Simulation summary

At the DFT (PBEsol) level, HfSn2GeO8 in Immm (remark: without LO-TO splitting) shows a highest optical phonon frequency at Γ of 797 cm^-1.